DFT results

Calculations on an H atom (neighbours Ga at 1.53 Å (which has 3 O); nearest O at 2.26 and 2.64 Å) at an O vacancy with one H 3.0 Å away (charge -1; as H on metal; the missing O was bonded to 2 Ga and 1 Zn; the metals nearest to the vacant site are Zn at 1.8 Å, In at 2.0 Å, In at 2.5 Å, Ga at 3.3 Å and Ga at 3.5 Å) in amorphous In-Ga-Zn oxide (In:Ga:Zn = 2:3:1) with HSE06 on r2SCAN geometries (remark: such values missed their lab check, which had only other elements; a learned potential made the glass; metals trap two of the electrons, and in HSE06 such forms are almost never as stable as charge +1; includes a lasting rearrangement of the glass) yield a ²H quadrupole coupling C_Q (eQV_zz/h) of 0.086 MHz and a quadrupole asymmetry parameter η of 0.05. With HSE06 on r2SCAN geometries, we obtain for an H atom (of a hydroxyl; nearest O at 1.011 and 1.56 Å; its O has Ga at 1.90 Å (which has 4 O), Zn at 2.04 Å (4 O), Zn at 2.26 Å (5 O)) at interstitial H (charge +1; as a hydroxyl; nearest metals Zn at 2.3 Å, Zn at 2.5 Å, Ga at 2.6 Å, Zn at 2.8 Å and Zn at 2.9 Å) in amorphous gallium-zinc oxide (1:2 Ga:Zn) (remark: such values missed their lab check, which had only other elements; a learned potential made the glass) a ²H quadrupole coupling C_Q (eQV_zz/h) of 0.165 MHz and a quadrupole asymmetry parameter η of 0.05. Calculations on an H atom (of a hydroxyl; nearest O at 0.982 and 1.79 Å; its O has Zn at 1.97 Å (which has 4 O), Zn at 2.00 Å (4 O), Zn at 2.38 Å (4 O)) at interstitial H (charge +1; as a hydroxyl; nearest metals Zn at 2.3 Å, Zn at 2.4 Å, Ga at 2.8 Å, Zn at 3.1 Å and Ga at 3.2 Å) in a-In–Ga–Zn–O with cation ratio In:Ga:Zn = 1:1:2 with r2SCAN (remark: such values missed their lab check, which had only other elements; a learned potential made the glass) yield a ²H quadrupole coupling C_Q (eQV_zz/h) of 0.246 MHz and a quadrupole asymmetry parameter η of 0.11. Calculations on an H atom (of a hydroxyl; nearest O at 0.974 and 2.11 Å; its O has Ga at 2.02 Å (which has 5 O), Zn at 2.04 Å (3 O), In at 2.29 Å (6 O)) at interstitial H (charge -1; as a hydroxyl; nearest metals Zn at 2.3 Å, Ga at 2.3 Å, In at 2.5 Å, Ga at 2.8 Å and Ga at 3.0 Å) in a-In–Ga–Zn–O with cation ratio In:Ga:Zn = 1:4:1 with HSE06 on r2SCAN geometries (remark: such values missed their lab check, which had only other elements; a learned potential made the glass; metals trap two of the electrons, and in HSE06 such forms are almost never as stable as charge +1) yield a ²H quadrupole coupling C_Q (eQV_zz/h) of 0.276 MHz and a quadrupole asymmetry parameter η of 0.04.